DFT results

Task: estimate the HSE06 on r2SCAN+rVV10 geometries result for a freestanding (101)-oriented ZrO2 thin film 8 cation layers thick, cut from the ferroelectric orthorhombic Pca2_1 phase (polar axis along c, N substituted for O on the positive face and F for O on the negative face, 1 of each per 37 Å² cell) (remark: not checked against measurements; the k-mesh can miss a band edge).
Answer: χ (bulk CBM, P⁺ surface) 1.71 eV and electron affinity from the bulk CBM at the negative polar surface 2.61 eV